DFT results

| formula | symmetry | theory | result |
|---|---|---|---|
| olivine-type NaErGeO$_{4}$ | - | r²SCAN | effective mass of electrons 0.44 m0 |
| Y4Te7 | P-42m | r²SCAN+rVV10 | single-crystal elastic constant C11 110 GPa; single-crystal elastic constant C12 35.0 GPa; single-crystal elastic constant C13 35.2 GPa; single-crystal elastic constant C33 116 GPa; single-crystal elastic constant C44 29.8 GPa; single-crystal elastic constant C66 26.6 GPa |